* rhombohedral perovskite LaAlO₃: PBEsol formation energy from the elements -3.4 eV per atom; vs experiment: formation enthalpy = -1801.6 kJ/mol (perovskite, 298 K)